First-principles data

compound & symmetry & case & theory & density of states within about 0.2 eV of the Fermi level [states/eV per atom] & energy relative to the unstrained cell [meV/atom] & shear stress [GPa] \\
\hline
Ta3Nb & Cmcm & [001]–[100] shear strain: +2.25% & r2SCAN meta-GGA & 1.254 & 1.925 & 1.553 \\